Simulation summary

Crystal, Case, Method, Remark, Result
gaseous GeCl3, name: trichlorogermyl radical, PBE0-D3(BJ)//ωB97X-D3(BJ), not checked against measurements, vertical ionization energy 9.63 eV; adiabatic ionization energy 8.53 eV; electron affinity (vertical) 2.82 eV; adiabatic electron affinity 3.74 eV; vertical electron detachment energy of the anion 4.36 eV
"CCCCC on δ-Ni2Si(100), Ni-terminated, in the b < a < c axis setting", -, rev-vdW-DF2, this method missed its lab check, formation energy ΔE_f with respect to gaseous CH4 and H2 9.81 eV